Calculated properties

We ran r²SCAN+rVV10 on the ligand transfer F* + Al(C2H5)3 → C2H5* + AlF(C2H5)2, which hands C2H5 to a top In atom (originally bonded to 3 O and 3 F) on fluorinated In2O3(111) surface of the bixbyite phase at a F coverage of 3.4 nm⁻² (1.78 nm² cell) and found that its TS Bader partial charge on the reacting In atom is 1.79 e, its TS Bader partial charge on the reacting F atom is -0.90 e, its TS Bader partial charge on the reacting Al atom is 2.41 e and its TS Bader partial charge on the reacting C atom is -0.54 e.